Calculated properties

When the phosphorus–lead neutral-atom pair in isolation (lowest electronic state found, unrestricted calculation) is calculated with scalar-relativistic r²SCAN, the expectation value of S² (0.3 Å apart) is 3.75, the expectation value of S² (0.35 Å apart) is 3.76, the expectation value of S² (0.4 Å apart) is 3.76, the expectation value of S² (0.45 Å apart) is 3.75, the expectation value of S² (0.5 Å apart) is 3.76 and the expectation value of S² (0.6 Å apart) is 0.76.
We ran scalar-relativistic r²SCAN on an isolated pair of neutral Ca and Au atoms (lowest electronic state found, spin-unrestricted) and found that its expectation value of S² (1.3 Å apart) is 0.76, its expectation value of S² (1.4 Å apart) is 0.76, its expectation value of S² (1.5 Å apart) is 0.76, its expectation value of S² (1.6 Å apart) is 0.75, its expectation value of S² (1.8 Å apart) is 0.75 and its expectation value of S² (2 Å apart) is 0.75.
We ran scalar-relativistic r²SCAN on the chromium–lutetium neutral-atom pair in isolation (lowest electronic state found, unrestricted calculation) and found that its expectation value of S² (0.3 Å apart) is 0.76, its expectation value of S² (0.35 Å apart) is 0.76, its expectation value of S² (0.4 Å apart) is 0.77, its expectation value of S² (0.45 Å apart) is 0.78, its expectation value of S² (0.5 Å apart) is 0.77 and its expectation value of S² (0.6 Å apart) is 0.76.
When the helium–scandium neutral-atom pair in isolation (lowest electronic state found, unrestricted calculation) is calculated with scalar-relativistic r²SCAN, the expectation value of S² (3.25 Å apart) is 1.22 and the expectation value of S² (3.5 Å apart) is 1.21.
When the manganese–indium neutral-atom pair in isolation (lowest electronic state found, unrestricted calculation) is calculated with scalar-relativistic r²SCAN, the expectation value of S² (1.3 Å apart) is 2.79, the expectation value of S² (1.4 Å apart) is 6.64, the expectation value of S² (1.5 Å apart) is 6.55, the expectation value of S² (1.6 Å apart) is 6.54, the expectation value of S² (1.8 Å apart) is 6.65 and the expectation value of S² (2 Å apart) is 6.84.
We ran scalar-relativistic r²SCAN on the germanium–cadmium neutral-atom pair in isolation (lowest electronic state found, unrestricted calculation) (remark: the basis may hold a barely bound electron too tightly) and found that its expectation value of S² (0.35 Å apart) is 1.00.
When the yttrium–tungsten neutral-atom pair in isolation (lowest electronic state found, unrestricted calculation) is calculated with scalar-relativistic r²SCAN, the expectation value of S² (0.8 Å apart) is 0.75, the expectation value of S² (0.9 Å apart) is 0.75, the expectation value of S² (1 Å apart) is 0.75, the expectation value of S² (1.1 Å apart) is 0.75, the expectation value of S² (1.2 Å apart) is 0.76 and the expectation value of S² (1.3 Å apart) is 0.75.
We ran scalar-relativistic r²SCAN on the copper–antimony neutral-atom pair in isolation (lowest electronic state found, unrestricted calculation) and found that its expectation value of S² (1.3 Å apart) is 2.01, its expectation value of S² (1.4 Å apart) is 2.01, its expectation value of S² (1.5 Å apart) is 2.01, its expectation value of S² (1.6 Å apart) is 2.01, its expectation value of S² (1.8 Å apart) is 2.01 and its expectation value of S² (2 Å apart) is 2.01.
We ran scalar-relativistic r²SCAN on the iodine–rhenium neutral-atom pair in isolation (lowest electronic state found, unrestricted calculation) and found that its expectation value of S² (0.4 Å apart) is 0.00, its expectation value of S² (0.45 Å apart) is 0.61, its expectation value of S² (0.5 Å apart) is 2.00, its expectation value of S² (0.6 Å apart) is 1.00, its expectation value of S² (0.7 Å apart) is 2.01 and its expectation value of S² (0.8 Å apart) is 2.01.
We ran scalar-relativistic r²SCAN on the lithium–tellurium neutral-atom pair in isolation (lowest electronic state found, unrestricted calculation) and found that its expectation value of S² (0.1 Å apart) is 0.75, its expectation value of S² (0.125 Å apart) is 0.75, its expectation value of S² (0.15 Å apart) is 0.75, its expectation value of S² (0.2 Å apart) is 0.75, its expectation value of S² (0.25 Å apart) is 0.75 and its expectation value of S² (0.3 Å apart) is 0.75.
When the vanadium–krypton neutral-atom pair in isolation (lowest electronic state found, unrestricted calculation) is calculated with scalar-relativistic r²SCAN, the expectation value of S² (2 Å apart) is 8.75, the expectation value of S² (2.2 Å apart) is 8.75, the expectation value of S² (2.4 Å apart) is 8.75, the expectation value of S² (2.6 Å apart) is 8.75, the expectation value of S² (2.8 Å apart) is 8.75 and the expectation value of S² (3 Å apart) is 8.75.
We ran scalar-relativistic r²SCAN on the oxygen–sulfur neutral-atom pair in isolation (lowest electronic state found, unrestricted calculation) and found that its expectation value of S² (0.1 Å apart) is 2.01, its expectation value of S² (0.125 Å apart) is 0.00, its expectation value of S² (0.15 Å apart) is 0.00, its expectation value of S² (0.2 Å apart) is 0.00, its expectation value of S² (0.25 Å apart) is 0.00 and its expectation value of S² (0.3 Å apart) is 0.00.
When an isolated neutral Rh–Rh atom pair (lowest electronic state found, unrestricted calculation) is calculated with scalar-relativistic r²SCAN, the expectation value of S² (1.4 Å apart) is 2.01, the expectation value of S² (1.5 Å apart) is 2.01, the expectation value of S² (1.6 Å apart) is 2.01, the expectation value of S² (1.8 Å apart) is 2.01, the expectation value of S² (2 Å apart) is 6.03 and the expectation value of S² (2.2 Å apart) is 6.04.
We ran scalar-relativistic r²SCAN on the indium–platinum neutral-atom pair in isolation (lowest electronic state found, unrestricted calculation) and found that its expectation value of S² (0.4 Å apart) is 0.76, its expectation value of S² (0.45 Å apart) is 1.02, its expectation value of S² (0.5 Å apart) is 1.76, its expectation value of S² (0.6 Å apart) is 0.75, its expectation value of S² (0.7 Å apart) is 0.76 and its expectation value of S² (0.8 Å apart) is 0.76.
When the chlorine–cadmium neutral-atom pair in isolation (lowest electronic state found, unrestricted calculation) is calculated with scalar-relativistic r²SCAN, the expectation value of S² (2.2 Å apart) is 0.75.
When the selenium–bromine neutral-atom pair in isolation (lowest electronic state found, unrestricted calculation) is calculated with scalar-relativistic r²SCAN, the expectation value of S² (0.3 Å apart) is 0.75, the expectation value of S² (0.35 Å apart) is 0.75, the expectation value of S² (0.4 Å apart) is 0.75, the expectation value of S² (0.45 Å apart) is 0.75, the expectation value of S² (0.5 Å apart) is 3.76 and the expectation value of S² (0.6 Å apart) is 3.76.
We ran scalar-relativistic r²SCAN on the hydrogen–tellurium neutral-atom pair in isolation (lowest electronic state found, unrestricted calculation) and found that its expectation value of S² (0.05 Å apart) is 0.76, its expectation value of S² (0.07 Å apart) is 0.76, its expectation value of S² (0.1 Å apart) is 0.76, its expectation value of S² (0.125 Å apart) is 0.76, its expectation value of S² (0.15 Å apart) is 0.76 and its expectation value of S² (0.2 Å apart) is 0.76.
When the beryllium–molybdenum neutral-atom pair in isolation (lowest electronic state found, unrestricted calculation) is calculated with scalar-relativistic r²SCAN, the expectation value of S² (0.8 Å apart) is 2.03, the expectation value of S² (0.9 Å apart) is 2.05, the expectation value of S² (1 Å apart) is 2.08, the expectation value of S² (1.1 Å apart) is 2.15, the expectation value of S² (1.2 Å apart) is 2.32 and the expectation value of S² (1.3 Å apart) is 2.14.
When an isolated neutral Re–Re atom pair (lowest electronic state found, unrestricted calculation) is calculated with scalar-relativistic r²SCAN, the expectation value of S² (1.6 Å apart) is 2.02, the expectation value of S² (1.8 Å apart) is 2.02 and the expectation value of S² (2 Å apart) is 2.65.
When an isolated pair of neutral Se and Lu atoms (lowest electronic state found, spin-unrestricted) is calculated with scalar-relativistic r²SCAN, the expectation value of S² (0.8 Å apart) is 0.75, the expectation value of S² (0.9 Å apart) is 3.76, the expectation value of S² (1 Å apart) is 3.76, the expectation value of S² (1.1 Å apart) is 3.76, the expectation value of S² (1.2 Å apart) is 0.89 and the expectation value of S² (1.3 Å apart) is 1.18.
When the zirconium–palladium neutral-atom pair in isolation (lowest electronic state found, unrestricted calculation) is calculated with scalar-relativistic r²SCAN, the expectation value of S² (0.7 Å apart) is 2.35, the expectation value of S² (0.8 Å apart) is 2.03, the expectation value of S² (0.9 Å apart) is 2.03, the expectation value of S² (1 Å apart) is 2.03, the expectation value of S² (1.1 Å apart) is 2.02 and the expectation value of S² (1.2 Å apart) is 2.06.
When the chromium–zinc neutral-atom pair in isolation (lowest electronic state found, unrestricted calculation) is calculated with scalar-relativistic r²SCAN, the expectation value of S² (0.25 Å apart) is 2.01, the expectation value of S² (0.3 Å apart) is 2.01, the expectation value of S² (0.35 Å apart) is 2.01, the expectation value of S² (0.4 Å apart) is 2.01, the expectation value of S² (0.45 Å apart) is 2.01 and the expectation value of S² (0.5 Å apart) is 2.21.
We ran scalar-relativistic r²SCAN on the ruthenium–cadmium neutral-atom pair in isolation (lowest electronic state found, unrestricted calculation) and found that its expectation value of S² (2.4 Å apart) is 6.05 and its expectation value of S² (2.6 Å apart) is 6.05.
We ran scalar-relativistic r²SCAN on an isolated pair of neutral Ti and In atoms (lowest electronic state found, spin-unrestricted) and found that its expectation value of S² (0.25 Å apart) is 1.29, its expectation value of S² (0.3 Å apart) is 0.75, its expectation value of S² (0.35 Å apart) is 3.75, its expectation value of S² (0.4 Å apart) is 3.75, its expectation value of S² (0.45 Å apart) is 3.76 and its expectation value of S² (0.5 Å apart) is 3.76.
When the sulfur–niobium neutral-atom pair in isolation (lowest electronic state found, unrestricted calculation) is calculated with scalar-relativistic r²SCAN, the expectation value of S² (0.2 Å apart) is 0.78, the expectation value of S² (0.25 Å apart) is 3.75, the expectation value of S² (0.3 Å apart) is 3.75, the expectation value of S² (0.35 Å apart) is 3.75, the expectation value of S² (0.4 Å apart) is 0.75 and the expectation value of S² (0.45 Å apart) is 0.75.
When the neon–manganese neutral-atom pair in isolation (lowest electronic state found, unrestricted calculation) is calculated with scalar-relativistic r²SCAN, the expectation value of S² (0.125 Å apart) is 0.93, the expectation value of S² (0.15 Å apart) is 3.75, the expectation value of S² (0.2 Å apart) is 3.75, the expectation value of S² (0.25 Å apart) is 3.75, the expectation value of S² (0.3 Å apart) is 3.75 and the expectation value of S² (0.35 Å apart) is 3.77.
When an isolated pair of neutral Mg and Rb atoms (lowest electronic state found, spin-unrestricted) is calculated with scalar-relativistic r²SCAN, the expectation value of S² (1.8 Å apart) is 0.79, the expectation value of S² (2 Å apart) is 0.79, the expectation value of S² (2.2 Å apart) is 0.78, the expectation value of S² (2.4 Å apart) is 0.78, the expectation value of S² (2.6 Å apart) is 0.78 and the expectation value of S² (2.8 Å apart) is 0.77.
We ran scalar-relativistic r²SCAN on the niobium–lanthanum neutral-atom pair in isolation (lowest electronic state found, unrestricted calculation) and found that its expectation value of S² (1.4 Å apart) is 1.01, its expectation value of S² (1.5 Å apart) is 1.01, its expectation value of S² (1.6 Å apart) is 1.01, its expectation value of S² (1.8 Å apart) is 1.01, its expectation value of S² (2 Å apart) is 1.01 and its expectation value of S² (2.2 Å apart) is 2.41.
When an isolated pair of neutral Zn and Ba atoms (lowest electronic state found, spin-unrestricted) is calculated with scalar-relativistic r²SCAN, the expectation value of S² (0.7 Å apart) is 2.01, the expectation value of S² (0.8 Å apart) is 2.04, the expectation value of S² (0.9 Å apart) is 2.03, the expectation value of S² (1 Å apart) is 2.02, the expectation value of S² (1.1 Å apart) is 2.02 and the expectation value of S² (1.2 Å apart) is 2.02.
When the calcium–xenon neutral-atom pair in isolation (lowest electronic state found, unrestricted calculation) is calculated with scalar-relativistic r²SCAN, the expectation value of S² (3.25 Å apart) is 0.00, the expectation value of S² (3.5 Å apart) is 0.00, the expectation value of S² (3.75 Å apart) is 0.00, the expectation value of S² (4 Å apart) is 0.00 and the expectation value of S² (4.4 Å apart) is 0.00.
We ran scalar-relativistic r²SCAN on the bromine–ruthenium neutral-atom pair in isolation (lowest electronic state found, unrestricted calculation) and found that its expectation value of S² (2.2 Å apart) is 3.76.
When the xenon–osmium neutral-atom pair in isolation (lowest electronic state found, unrestricted calculation) is calculated with scalar-relativistic r²SCAN, the expectation value of S² (1.5 Å apart) is 2.01, the expectation value of S² (1.6 Å apart) is 2.01, the expectation value of S² (1.8 Å apart) is 2.01, the expectation value of S² (2 Å apart) is 2.01, the expectation value of S² (2.2 Å apart) is 1.00 and the expectation value of S² (2.4 Å apart) is 6.01.